SevenNet-0 (machine-learned potential) run on AuAgS2(010) slab in C2/m, film 5.4 angstroms in thickness finished: surface energy per unit area = 0.7 J/m2